Simulation summary

| formula | symmetry | system | method | magnetic ions' share of the states at the poorer edge of that gap [%] |
|---|---|---|---|---|
| rhombohedral CoNbI6 | R3 | double counting: following, kelvin: 600 | PBEsol+DMFT at 600 K | 1 |
| melilite-type Sr2MnGe2O7 | - | - | PBEsol+DMFT at 600 K | 2 |